When the Mo interstitial in α-gallium(III) nitride (charge +3, spin 3/2, about Cs symmetry, nucleus: Ga with 4 N at 1.91 to 2.02 Å, 2.81 Å from the atom with the most spin) is calculated with r2SCAN on HSE06 geometries (remark: the sign means little, as η is near 1), the ⁶⁹Ga nuclear quadrupole coupling eQV_zz/h is 26.3 MHz.